Formula  System  Method  Remark  Adsorption energy ΔE_ads (exothermic negative) [eV]  E_form using solid Al and CH₄, NH₃ and H₂ gases as references [eV]
AlH2(Me-amd) adsorbed on Al-terminated θ-CuAl2(001)  Me-amd: N,N'-dimethylacetamidinate  optB88-vdW//rev-vdW-DF2  the same calculation in rev-vdW-DF2 missed its lab check  -2.18  1.65